Simulation summary

When Ba₃Ca(CN₂)N₂ in Pnma is calculated with r²SCAN, the electrons per atom (filled shells, Ba 5p) is 5.9, the band centre from the valence band top (filled shells, Ba 5p) is -12.61 eV, the electrons per atom (filled shells, C 2p) is 2.0, the band centre from the valence band top (filled shells, C 2p) is -6.40 eV, the electrons per atom (filled shells, N 2p) is 4.4 and the band centre from the valence band top (filled shells, N 2p) is -2.09 eV.
When C₄H₈N₂O₂S in P-1 is calculated with r²SCAN+rVV10, the electrons per atom (filled shells, N 2p) is 2.6, the band centre from the valence band top (filled shells, N 2p) is -6.22 eV, the electrons per atom (filled shells, S 3p) is 3.8 and the band centre from the valence band top (filled shells, S 3p) is -2.83 eV.
When ZnMn₃O₆ in P2₁/c is calculated with r²SCAN+U, the electrons per atom (filled shells, Zn 3d) is 9.9, the band centre from the valence band top (filled shells, Zn 3d) is -5.42 eV, the electrons per atom (filled shells, Mn 3d) is 4.9, the band centre from the valence band top (filled shells, Mn 3d) is -3.78 eV, the electrons per atom (filled shells, O 2p) is 5.1 and the band centre from the valence band top (filled shells, O 2p) is -3.44 eV.
We ran r²SCAN+rVV10 on C6H4CuN5 in P-1 and found that its electrons per atom (filled shells, Cu 3d) is 9.7, its band centre from the valence band top (filled shells, Cu 3d) is -0.85 eV, its electrons per atom (filled shells, C 2p) is 2.4, its band centre from the valence band top (filled shells, C 2p) is -6.09 eV, its electrons per atom (filled shells, N 2p) is 3.1 and its band centre from the valence band top (filled shells, N 2p) is -5.50 eV.
When FeHf(SO4)3 in Cc is calculated with r²SCAN+U, the electrons per atom (filled shells, O 2p) is 4.8 and the band centre from the valence band top (filled shells, O 2p) is -5.13 eV.
We ran r²SCAN+rVV10 on TlTaCl₆ in C2/c and found that its electrons per atom (filled shells, Tl 6s) is 2.0, its band centre from the valence band top (filled shells, Tl 6s) is -2.55 eV, its electrons per atom (filled shells, Tl 6p) is 0.7, its electrons per atom (filled shells, Ta 5d) is 3.2, its electrons per atom (filled shells, Cl 3p) is 5.3 and its band centre from the valence band top (filled shells, Cl 3p) is -1.58 eV.
We ran r²SCAN on CoNiAl2 in P4/mmm and found that its electrons per atom (filled shells, Co 3d) is 8.1, its band centre from the Fermi level (filled shells, Co 3d) is -1.96 eV, its electrons per atom (filled shells, Ni 3d) is 8.9, its band centre from the Fermi level (filled shells, Ni 3d) is -2.42 eV, its electrons per atom (filled shells, Al 3p) is 2.4 and its band centre from the Fermi level (filled shells, Al 3p) is -4.45 eV.
We ran r²SCAN+rVV10 on KSr₂SbCl₈ in P2/m and found that its electrons per atom (filled shells, K 3p) is 6.0, its band centre from the valence band top (filled shells, K 3p) is -11.59 eV, its electrons per atom (filled shells, Sb 5s) is 2.0, its band centre from the valence band top (filled shells, Sb 5s) is -6.97 eV, its electrons per atom (filled shells, Sb 5p) is 1.9 and its electrons per atom (filled shells, Cl 3p) is 5.7.
When LaAgO₃ in Pbcm is calculated with r²SCAN, the electrons per atom (filled shells, Ag 4d) is 9.0, the band centre from the valence band top (filled shells, Ag 4d) is -4.18 eV, the electrons per atom (filled shells, La 5d) is 1.1, the band centre from the valence band top (filled shells, La 5d) is -2.34 eV, the electrons per atom (filled shells, La 4f) is 0.2 and the band centre from the valence band top (filled shells, La 4f) is -1.19 eV.
We ran r²SCAN+rVV10 on PbAm₃I₈ in P3m1 and found that its electrons per atom (filled shells, Pb 6s) is 2.0, its band centre from the valence band top (filled shells, Pb 6s) is -9.06 eV, its electrons per atom (filled shells, Pb 6p) is 1.6, its electrons per atom (filled shells, Am 6d) is 1.5, its electrons per atom (filled shells, Am 5f) is 7.0 and its band centre from the valence band top (filled shells, Am 5f) is -0.35 eV.
When Zr₂Rh₂Sn in P4/mbm is calculated with r²SCAN, the electrons per atom (filled shells, Sn 5p) is 2.8 and the band centre from the Fermi level (filled shells, Sn 5p) is -3.25 eV.
We ran r²SCAN on Am₄Cm₆O₁₉ in Cm and found that its electrons per atom (filled shells, Am 6d) is 1.3, its band centre from the Fermi level (filled shells, Am 6d) is -4.07 eV, its electrons per atom (filled shells, Am 5f) is 5.9, its band centre from the Fermi level (filled shells, Am 5f) is -1.57 eV, its electrons per atom (filled shells, Cm 6d) is 1.2 and its band centre from the Fermi level (filled shells, Cm 6d) is -3.66 eV.
When TiCoPt₂ in I4/mmm is calculated with r²SCAN, the electrons per atom (filled shells, Ti 3d) is 2.9, the band centre from the Fermi level (filled shells, Ti 3d) is -2.65 eV, the electrons per atom (filled shells, Co 3d) is 7.7, the band centre from the Fermi level (filled shells, Co 3d) is -2.53 eV, the electrons per atom (filled shells, Pt 5d) is 8.9 and the band centre from the Fermi level (filled shells, Pt 5d) is -4.09 eV.
When MgRh₃B₂ in P6/mmm is calculated with r²SCAN, the electrons per atom (filled shells, Rh 4d) is 8.3, the band centre from the Fermi level (filled shells, Rh 4d) is -3.28 eV, the electrons per atom (filled shells, B 2p) is 2.4 and the band centre from the Fermi level (filled shells, B 2p) is -4.68 eV.
We ran r²SCAN on CaFe4Ga8 in I4/mmm and found that its electrons per atom (filled shells, Fe 3d) is 6.8, its band centre from the Fermi level (filled shells, Fe 3d) is -2.59 eV, its electrons per atom (filled shells, Ga 4s) is 1.1, its band centre from the Fermi level (filled shells, Ga 4s) is -6.93 eV, its electrons per atom (filled shells, Ga 4p) is 2.3 and its band centre from the Fermi level (filled shells, Ga 4p) is -4.09 eV.
We ran r²SCAN on ScIrAl in P-62m and found that its electrons per atom (filled shells, Sc 3d) is 1.8, its band centre from the Fermi level (filled shells, Sc 3d) is -2.59 eV, its electrons per atom (filled shells, Ir 5d) is 8.2, its band centre from the Fermi level (filled shells, Ir 5d) is -2.98 eV, its electrons per atom (filled shells, Al 3p) is 2.2 and its band centre from the Fermi level (filled shells, Al 3p) is -3.52 eV.
We ran r²SCAN on Sc₄FeCo in P4/mmm and found that its electrons per atom (filled shells, Sc 3d) is 1.9, its band centre from the Fermi level (filled shells, Sc 3d) is -1.44 eV, its electrons per atom (filled shells, Fe 3d) is 6.9, its band centre from the Fermi level (filled shells, Fe 3d) is -1.81 eV, its electrons per atom (filled shells, Co 3d) is 7.9 and its band centre from the Fermi level (filled shells, Co 3d) is -2.16 eV.
We ran r²SCAN on Ca₂ZnMoO₆ in P2₁/c and found that its electrons per atom (filled shells, Zn 3d) is 9.9, its band centre from the valence band top (filled shells, Zn 3d) is -4.16 eV, its electrons per atom (filled shells, Mo 4d) is 3.4, its band centre from the valence band top (filled shells, Mo 4d) is -4.32 eV, its electrons per atom (filled shells, O 2p) is 5.1 and its band centre from the valence band top (filled shells, O 2p) is -2.22 eV.
When CuMnO2 in C2/m is calculated with r²SCAN+U, the electrons per atom (filled shells, Cu 3d) is 9.6, the band centre from the valence band top (filled shells, Cu 3d) is -1.63 eV, the electrons per atom (filled shells, Mn 3d) is 4.9, the band centre from the valence band top (filled shells, Mn 3d) is -4.25 eV, the electrons per atom (filled shells, O 2p) is 5.1 and the band centre from the valence band top (filled shells, O 2p) is -4.75 eV.
We ran r²SCAN+rVV10 on 6H-CdI₂ in P3m1 and found that its electrons per atom (filled shells, Cd 4d) is 10, its band centre from the valence band top (filled shells, Cd 4d) is -7.71 eV, its electrons per atom (filled shells, I 5p) is 5.5 and its band centre from the valence band top (filled shells, I 5p) is -1.47 eV.
We ran r²SCAN+rVV10 on Ba₄AuBi₂As₂ in C2/m and found that its electrons per atom (filled shells, Ba 5p) is 6.0, its band centre from the Fermi level (filled shells, Ba 5p) is -14.27 eV, its electrons per atom (filled shells, Au 5d) is 9.7, its band centre from the Fermi level (filled shells, Au 5d) is -5.15 eV, its electrons per atom (filled shells, Bi 6s) is 1.9 and its band centre from the Fermi level (filled shells, Bi 6s) is -10.68 eV.
When Ba2TaNbO6 in Fm-3m is calculated with r²SCAN, the electrons per atom (filled shells, Ba 5p) is 5.9, the band centre from the Fermi level (filled shells, Ba 5p) is -14.20 eV, the electrons per atom (filled shells, Ta 5d) is 2.7, the band centre from the Fermi level (filled shells, Ta 5d) is -5.80 eV, the electrons per atom (filled shells, Nb 4d) is 3.0 and the band centre from the Fermi level (filled shells, Nb 4d) is -4.71 eV.
When Pt₂AuIn₄ in R-3m is calculated with r²SCAN, the electrons per atom (filled shells, Pt 5d) is 9.1, the band centre from the Fermi level (filled shells, Pt 5d) is -3.38 eV, the electrons per atom (filled shells, Au 5d) is 9.6, the band centre from the Fermi level (filled shells, Au 5d) is -4.75 eV, the electrons per atom (filled shells, In 5s) is 1.2 and the band centre from the Fermi level (filled shells, In 5s) is -5.57 eV.
When Pt₅AlSn in P4/mmm is calculated with r²SCAN, the electrons per atom (filled shells, Pt 5d) is 9.0, the band centre from the Fermi level (filled shells, Pt 5d) is -3.30 eV, the electrons per atom (filled shells, Al 3p) is 2.1, the band centre from the Fermi level (filled shells, Al 3p) is -4.99 eV, the electrons per atom (filled shells, Sn 5s) is 1.4 and the band centre from the Fermi level (filled shells, Sn 5s) is -8.05 eV.
When Sr₃Au₂In₄ in C2/m is calculated with r²SCAN, the electrons per atom (filled shells, Au 5d) is 9.7, the band centre from the Fermi level (filled shells, Au 5d) is -4.40 eV, the electrons per atom (filled shells, In 5s) is 1.3, the band centre from the Fermi level (filled shells, In 5s) is -5.39 eV, the electrons per atom (filled shells, In 5p) is 2.6 and the band centre from the Fermi level (filled shells, In 5p) is -1.91 eV.
When C14H18N4O12Zn in P-1 is calculated with r²SCAN+rVV10, the electrons per atom (filled shells, C 2p) is 2.4, the band centre from the valence band top (filled shells, C 2p) is -5.34 eV, the electrons per atom (filled shells, O 2p) is 4.7 and the band centre from the valence band top (filled shells, O 2p) is -3.51 eV.
When TiPtAuAl in F-43m is calculated with r²SCAN, the electrons per atom (filled shells, Al 3p) is 2.6 and the band centre from the Fermi level (filled shells, Al 3p) is -4.15 eV.
We ran r²SCAN on CrNi₂B₄ in Immm and found that its electrons per atom (filled shells, Cr 3d) is 5.0, its band centre from the Fermi level (filled shells, Cr 3d) is -3.10 eV, its electrons per atom (filled shells, Ni 3d) is 8.7, its band centre from the Fermi level (filled shells, Ni 3d) is -3.00 eV, its electrons per atom (filled shells, B 2p) is 2.7 and its band centre from the Fermi level (filled shells, B 2p) is -6.06 eV.
When Ni15Al4Sb in P4/mmm is calculated with r²SCAN, the electrons per atom (filled shells, Sb 5p) is 3.5 and the band centre from the Fermi level (filled shells, Sb 5p) is -5.53 eV.
We ran r²SCAN on alpha-KGdW₂O₈ and found that its electrons per atom (filled shells, K 3p) is 6.0, its band centre from the valence band top (filled shells, K 3p) is -11.01 eV, its electrons per atom (filled shells, Gd 5d) is 1.1, its band centre from the valence band top (filled shells, Gd 5d) is -2.94 eV, its electrons per atom (filled shells, Gd 4f) is 7.1 and its band centre from the valence band top (filled shells, Gd 4f) is -2.14 eV.
When double perovskite Cs₂KBiF₆ is calculated with r²SCAN, the electrons per atom (filled shells, Cs 5p) is 5.9, the band centre from the valence band top (filled shells, Cs 5p) is -6.69 eV, the electrons per atom (filled shells, K 3p) is 6.0, the band centre from the valence band top (filled shells, K 3p) is -10.71 eV, the electrons per atom (filled shells, Bi 6s) is 1.8 and the band centre from the valence band top (filled shells, Bi 6s) is -7.08 eV.
We ran r²SCAN on Sc₄MnGa₃ in R-3m and found that its electrons per atom (filled shells, Sc 3d) is 1.9, its band centre from the Fermi level (filled shells, Sc 3d) is -1.72 eV, its electrons per atom (filled shells, Mn 3d) is 5.5, its band centre from the Fermi level (filled shells, Mn 3d) is -3.23 eV, its electrons per atom (filled shells, Ga 4s) is 1.3 and its band centre from the Fermi level (filled shells, Ga 4s) is -6.62 eV.